DFT results

dangling bond of a carbon antisite (top-layer silicon site, bonded to three carbon atoms) near the polar-face 4H-SiC–SiO2 interface of model 4, 0.9 Å into the 4H-SiC from interface 1, the Si face, (0001), of 4H-SiC against SiO2, total charge 0, reaction: among the atoms of C• + NH3, a step that breaks Si-N and forms C-N | r²SCAN+rVV10 (remark: one path at one site in one model; a more direct path may be much lower; not checked against measurements) | energy barrier from the initial state to the transition state 0.62 eV